DFT results

1. vacuum-separated Hf0.5Zr0.5O2 (101) slab containing 6 cation planes and constructed from the non-centrosymmetric orthorhombic structure (space group Pca2_1), c as the polar axis, Hf layers alternating with Zr layers, 37 Å² surface cell with 1 H⁺ bound to the negative side and 1 OH⁻ to the positive side: HSE06 on r2SCAN+rVV10 geometries (remark: not checked against measurements; the bare film is only metastable; sensitive to the arrangement of H) change in ionization potential relative to the bare film (from the bulk VBM, averaged over both surfaces) -0.78 eV
2. a free-standing (011) film of 8 cation layers cut from polar orthorhombic (Pca21) HfO2, polar axis c, with 4 H2O taken up on each face and 1 × (H⁺ taken off on the positive face and H⁺ added on the negative face) per 37 Å² cell: one-shot HSE06 on r2SCAN+rVV10 orbitals and geometries (remark: not checked against measurements; the bare film is only metastable; some molecules are loosely bound and turn easily; sensitive to the arrangement of H) change in ionization potential relative to the bare film (from the bulk VBM, averaged over both surfaces) 0.35 eV